Calculations on Cm2Zr2O7 [Fd-3m] with PBEsol yield a Hubbard-I promotion energy of an f electron into empty conduction states of 5.6 eV.

Calculations on a (10-17) slab of Ni4ScP2 [R-3m, #166] (without spin polarization) with r2SCAN yield a surface energy per unit area of 1.6 J/m2.

With PBEsol, we obtain for Ni8Pt3Zn [P4/mmm] a bulk modulus B of 228 GPa.

With r2SCAN, we obtain for a (102) slab of Re4TaC5 [Amm2, #38] a surface energy per unit area of 3.3 J/m2.

With r2SCAN+rVV10, we obtain for SnGeSiS6 [P-1, #2] a ΔHf of -0.5 eV/atom.

With r2SCAN+rVV10, we obtain for AlRu3Sb4 [P4/nmm, #129] a ΔHf of -0.2 eV/atom.

Calculations on a (10-10) slab of Co9Ta2Ti [P-3m1, #164] with r2SCAN yield a work function of 4.4 eV.

With r2SCAN+rVV10, we obtain for Bi2Ba5O2 [P4/mmm, #123] a volume of 34 Å³/atom.

Calculations on Ga2CoCr3 [P4/mmm, #123] (double counting: fixed, bands: pbesol, kelvin: 600) with PBEsol+DMFT at 600 K with a fixed double counting, paramagnetic yield a calculated paramagnetic-phase band gap from dynamical mean-field theory of 0.0 eV, a correlation-induced mass enhancement calculated with DMFT of 2.18, a DMFT Sommerfeld coefficient per mole of formula units of 34.4 mJ/(mol K²), a maximum persistent local magnetic moment along one axis in the paramagnetic state (DMFT) of 1.24 μB and a largest equal-time local moment along one axis in DMFT of 2.41 μB.

Calculations on molybdenum triselenide [P-1, #2] with r2SCAN+rVV10 yield a ΔHf of -0.3 eV/atom.

With r2SCAN, we obtain for AgNi2Y6 [Immm, #71] a density ρ of 5.62 g/cm3, a formation energy with respect to competing phases of 13 meV atom⁻¹, a cohesive energy Ec of 4.34 eV/atom and a density of states at the Fermi level of 1.06 per eV per atom.

Calculations on ruthenium trioxide [P2_1/c, #14] with HSE06+D3 yield a highest magnetic moment on any atom of 0.42 μB and a volume magnetization μ0M of 0.00 T.

With r2SCAN, we obtain for Be3B2O6 [R-3c, #167] a bulk modulus B of 155 GPa.

With r2SCAN+rVV10, we obtain for Sn2ZrO4 [P2_1/c, #14] a volume of 17 Å³/atom.

With r2SCAN, we obtain for ordered K0.5Li1.5TiF6 [R-3c, #167] a ΔHf of -3.5 eV/atom.

Calculations on ZnCoVTi2Si [P4/nmm, #129] with r2SCAN yield a density ρ of 5.83 g/cm3, a formation energy with respect to competing phases of 175 meV atom⁻¹, a cohesive energy Ec of 4.51 eV/atom and a density of states at the Fermi level of 0.62 per eV per atom.

Calculations on Mn3InAl5 [Cmcm] with r2SCAN yield a density ρ of 4.88 g/cm3, a formation energy with respect to competing phases of 37 meV atom⁻¹, a cohesive energy Ec of 3.55 eV/atom and a density of states at the Fermi level of 0.38 per eV per atom.

Calculations on alpha-zirconium nitride iodide with HSE06 yield a calculated E_gap of 2.2 eV.

With r2SCAN, we obtain for the (412) surface of Be4SiN4 [Pmma] a surface energy per unit area of 2.2 J/m2.

Calculations on Al20Cu3Sb21 [P3, #143] with HSEsol yield a ΔHf of -0.2 eV/atom.

Calculations on Zr4Y2O11 [Cc, #9] with r2SCAN yield a volume of 12 Å³/atom.

Calculations on SrB2O5H2 [P2_1/c, #14] with optB86b-vdW yield a density ρ of 3.59 g/cm3 and a formation energy with respect to competing phases of 28 meV atom⁻¹.

Calculations on LiB2C5N [Pnma, #62] with SCAN yield a volume of 9 Å³/atom.

Calculations on Zn3Ag2O4 [P-3m1, #164] with r2SCAN yield a ΔHf of -1.0 eV/atom.

Calculations on NiHfS3 [P3m1] with r2SCAN+rVV10 yield a volume of 19 Å³/atom.

Calculations on WTl2O6 [P321, #150] with B3LYP yield a calculated E_gap of 2.6 eV.

Calculations on AgLa3O5 [P3m1, #156] with r2SCAN yield a net spin moment of 0.0 Bohr magnetons per atom.

Calculations on Sc2AuBiO6 [C2/m, #12] with r2SCAN+rVV10 yield a calculated E_gap of 1.4 eV.

With r2SCAN, we obtain for BeCo2Fe3 [P4/mmm, #123] a modulus of elasticity in shear of 85 GPa and an elastic modulus (E) of 219 GPa.

Calculations on WIn2N4 [Cmcm, #63] with r2SCAN yield a ΔHf of -0.2 eV/atom.

With r2SCAN+U, we obtain for NiBeBiO4 [Pnma, #62] a density ρ of 6.81 g/cm3.

With r2SCAN, we obtain for ordered FeGa1.5Al2.5 [Pmmn, #59] a density ρ of 5.18 g/cm3, a formation energy with respect to competing phases of 61 meV atom⁻¹, a cohesive energy Ec of 3.69 eV/atom and a density of states at the Fermi level of 0.17 per eV per atom.